compound	system	method	remark	smallest bonded Al–O distance [Å]	maximum Al–O bond length [Å]
bare α-Al$_2$O$_3$ (0001) substrate	surface Al atom (bonded to 5 O; 1.5 Å below the adsorbate-free surface's top heavy atom) beside intact adsorbed WF6, adsorbate coverage of 0.73 per nm²	r²SCAN+rVV10	partly dissociated, with a bond stretched by over 18%; at best metastable, as a reacted form is lower; a bond of the surface opens	1.79	1.89